Hf3Sn2S2Se8 (P-3m1), neutral missing S atom (v_S), simulation box of 45 atoms / CAM-B3LYP / theoretical largest gap near E_F: 3.437 eV / theoretical ε(lowest unoccupied) − ε(highest occupied): 3.437 eV
Hf2SnS3Se3 (P3m1), In-on-Sn substitution (In_Sn), 1-in-4 replacement / rMS-RPBEl (remark: doubtful) / total spin moment per cell: 0.387 Bohr magnetons / maximum local spin moment: 0.043 Bohr magnetons